Computed values

According to r²SCAN+D3(BJ)-ATM, P substituting for O (site 3 of 4) in Cu2SO5 [C2/m] (1 in 20) has a calculated widest gap near the Fermi level of 0.488 eV and a calculated gap between filled and empty levels of 0.488 eV.
At the PBEsol level, a neutral Cu interstitial in TlGeSbBr6 [P312] (27-atom cell) (remark: doubtful: the moment doesn't fit the electron count, so bands are partly filled on this k-mesh) shows a calculated widest gap near the Fermi level of 0.941 eV and a calculated gap between filled and empty levels of 0.000 eV.
According to PBEsol, beryllium incorporated on the magnesium sublattice (site 2 of 2) in Mg₂Cd₃Zn₃S₈ [Pm, monoclinic] (1 out of 4) has a calculated widest gap near the Fermi level of 1.727 eV and a calculated gap between filled and empty levels of 1.727 eV.
According to HSE06, a neutral missing aluminum atom (site 1 of 6) in GaAl₆P₃As₄ [Imm2, orthorhombic] (supercell of 28 atoms) has a calculated widest gap near the Fermi level of 1.133 eV and a calculated gap between filled and empty levels of 0.000 eV.